r²SCAN predicts that CrB-type YGe [#63] (-1.2% [100] uniaxial strain) has a longest Ge–X distance (X = first-shell neighbor) of 3.199 Å and an average lateral strain of 0.380 %.